First-principles data

bare Cu(111) surface versus an amorphous Si3N4 surface with 4.3 NH2 per nm² and 4.3 NH per nm², initial uptake of HfCl4 after the inhibitor pivalic acid (100 Pa; a layer with a one-molecule gap in each cell wherever it stays), at 10 Pa precursor | transition-state theory on optB88-vdW//r2SCAN+rVV10 (no better than guessing on published processes) (remark: r2SCAN+rVV10 missed its lab check on sticking probabilities; first steps on ideal surfaces, not a film's selectivity; one patch of a glass that a learned potential made; the slab has a lower form; this approach missed its lab check on selectivity; uptake on Cu(111) is rough; uptake on Si3N4 is rough) | log10 of the relative uptake rate on Cu(111) versus Si3N4 at 250 °C: 10.5